Compound; Symmetry; Functional; Remark; top zone-centre optical mode [cm-1]
Ta1 Ti1 W2; Imm2, no. 44; GGA-PBEsol; without LO-TO splitting; 265